First-principles data

| formula | symmetry | system | theory | result |
|---|---|---|---|---|
| Sr2CdAs2 | Cmc21 | - | hybrid DFT (HSE06) | calculated lowest direct bandgap 1.25 eV; bandgap calculated with spin–orbit coupling (SOC) 1.19 eV |
| ReN2 | P2_1/c, No. 14 | (12-1) slab | DFT (r2SCAN) | specific surface energy 2.18 J/m2 |
| osarsite (OsAsS) | P2_1/c, No. 14 | - | DFT (r2SCAN) | heat of formation -0.44 eV atom⁻¹ |
| Si2BP | I-42d, No. 122 | - | AFQMC on cohesion (with the RPA's size correction) | AFQMC cohesive energy 4.96 eV atom⁻¹; correlation share of E_coh 37 % |